low-density amorphous InGaZnO4 (5.53 g/cm³), O atom (bonded to 1 In, 2 Ga and 1 Zn; 2.93 Å from the defect) at an O vacancy holding two H (charge 0; as two H on metals; the missing O was bonded to 1 In and 2 Ga; nearest metals Ga at 1.6 Å, In at 2.2 Å, Ga at 2.5 Å, Zn at 2.9 Å and Ga at 3.6 Å)
functional: r2SCAN
remark: such values missed their lab check; a learned potential made the glass
¹⁷O QCC (C_Q): 2.40 MHz
asymmetry parameter η of the electric field gradient tensor: 0.47